Eu3STe2 [P-3m1]; HSE06; largest local spin magnetic moment μ_spin: 6.932 Bohr magnetons
LiScS2 [R-3m], -3% equibiaxial strain in (0001), other strain components zero; PBEsol; lowest q = 0 optical phonon frequency ν_opt (minus sign if imaginary): 215.3 cm-1; mean clamped-ion dielectric constant: 7.614